Simulation summary

KFeCl$_4$ in I4$_1$/a, tetragonal | r2SCAN+rVV10 | ρ: 2.37 g/cm³ | energy relative to competing phases: 6 meV/atom | cohesive energy: 3.44 eV/atom
RuMoF6 in Fm-3m | r2SCAN+U | ρ: 3.91 g/cm³ | energy relative to competing phases: 89 meV/atom
MgP$_2$ in Pna2$_1$, orthorhombic | r²SCAN | ρ: 2.07 g/cm³ | energy relative to competing phases: 63 meV/atom | cohesive energy: 3.31 eV/atom
Mn$_2$CrSe$_3$ in P6$_3$/mcm, hexagonal | r²SCAN | ρ: 5.67 g/cm³ | energy relative to competing phases: 57 meV/atom | cohesive energy: 3.74 eV/atom
elpasolite Cs2NaLaF6 in Fm-3m | r²SCAN | ρ: 4.54 g/cm³ | cohesive energy: 4.70 eV/atom
Li$_4$Mo$_3$O$_8$ in R3m, rhombohedral | GGA-PBE | ρ: 5.04 g/cm³ | energy relative to competing phases: 26 meV/atom | cohesive energy: 5.39 eV/atom
LaCu$_4$Zn in Cmmm, orthorhombic | r²SCAN | ρ: 7.92 g/cm³ | cohesive energy: 3.69 eV/atom | electronic density of states at the Fermi level N(E$_F$): 0.661 per eV per atom
ZrCoGa in P-62m, hexagonal | r²SCAN | ρ: 7.86 g/cm³ | energy relative to competing phases: 5 meV/atom | cohesive energy: 4.94 eV/atom
GaB4O6N in P63mc | r²SCAN | ρ: 3.95 g/cm³ | energy relative to competing phases: -23 meV/atom | cohesive energy: 6.41 eV/atom
CsLuZn3Se5 in R3m | r2SCAN+rVV10 | ρ: 5.82 g/cm³ | cohesive energy: 3.64 eV/atom
ScTiC$_2$ in R-3m, rhombohedral | r²SCAN | ρ: 4.28 g/cm³ | energy relative to competing phases: 157 meV/atom | cohesive energy: 6.62 eV/atom | electronic density of states at the Fermi level N(E$_F$): 0.44 per eV per atom
LaCoAlCmO$_6$ in R3, rhombohedral | r²SCAN | ρ: 8.76 g/cm³ | energy relative to competing phases: 13 meV/atom | cohesive energy: 6.32 eV/atom